Calculated properties

crystal & space group & method & result \\
\hline
GaAl$_5$N$_3$P$_3$ & P3m1 & HSEsol & calculated minimum direct band gap 0.157 eV \\
Zn3HgS2Se2 & R3m & WC & calculated bandgap 0.56 eV \\